MACE-MPA-0 (machine-learned potential) gives ordered TiTa0.25Nb0.75Te [No. 107] (remark: doubtful: it includes the strain energy of another functional's geometry) a formation energy referenced to the P4/nmm phases of TiNbTe and TiTaTe of -1.180 meV/atom.